DFT results

[HISS] (110) Ir₃PtGa₄ surface in #123, 6.2 Å film: work function φ = 4.94 eV